First-principles data

At the HSE06 on r²SCAN geometries level, an O atom (neighbours Ga at 1.89 Å (which has 4 O), Zn at 2.06 Å (4 O), In at 2.27 Å (4 O), In at 2.45 Å (5 O); 2.45 Å from the defect) at an O vacancy (charge +1; the missing O was bonded to 3 In and 1 Ga; nearest metals In at 1.5 Å, In at 2.1 Å, In at 2.4 Å, Ga at 2.8 Å and In at 3.6 Å) in amorphous InGaZnO4 quenched at 270 K/ps (remark: a learned potential made the glass; this form is never the stable one in HSE06) shows an integrated s spin density within the atom's PAW sphere of 0.007 electrons and a p-orbital spin population in the atom's PAW sphere of 0.031 electrons.
At the LAK on r²SCAN geometries level, a Ga atom (neighbours O at 1.83, 1.84 and 1.86 Å; nearest metal Ga at 3.09 Å; 1.74 Å from the defect) at an O vacancy (charge +1; the missing O was bonded to 1 In and 2 Ga; nearest metals Ga at 1.7 Å, In at 1.9 Å, Ga at 2.5 Å, Ga at 3.3 Å and In at 3.4 Å) in amorphous In-Ga mixed oxide with a molar In-to-Ga ratio of 1:1 (remark: a learned potential made the glass; this form is never the stable one in HSE06) shows an integrated s spin density within the atom's PAW sphere of 0.042 electrons, a p-orbital spin population in the atom's PAW sphere of 0.072 electrons and an on-site d spin population (PAW sphere) of 0.012 electrons.
According to HSE06 on r²SCAN geometries, an O atom (neighbours Ga at 1.84 Å (which has 4 O), Ga at 1.86 Å (3 O), Ga at 2.13 Å (5 O); 3.26 Å from the defect) at an O vacancy (charge +1; the missing O was bonded to 2 Ga; nearest metals Ga at 1.8 Å, Ga at 1.9 Å, Ga at 2.6 Å, Ga at 3.6 Å and Ga at 3.6 Å) in amorphous Ga2O3 (a-Ga2O3) (remark: a learned potential made the glass; the structure isn't a minimum in HSE06; this form is never the stable one in HSE06) has an integrated s spin density within the atom's PAW sphere of 0.002 electrons and a p-orbital spin population in the atom's PAW sphere of 0.034 electrons.
At the DFT (r2SCAN) level, an O atom (neighbours Ga at 1.84 Å (which has 4 O), Ga at 1.87 Å (5 O), Ga at 1.96 Å (3 O); 2.93 Å from the defect) at an O vacancy holding one H (charge 0; as H on metal; the missing O was bonded to 3 Ga; nearest metals Ga at 1.8 Å, Ga at 2.0 Å, Ga at 2.1 Å, Ga at 3.2 Å and Ga at 3.4 Å) in amorphous Ga-Zn oxide (Ga:Zn = 5:1) (remark: a learned potential made the glass; it may ionize in a larger cell; this form is never the stable one in HSE06) shows an integrated s spin density within the atom's PAW sphere of 0.014 electrons and a p-orbital spin population in the atom's PAW sphere of 0.032 electrons.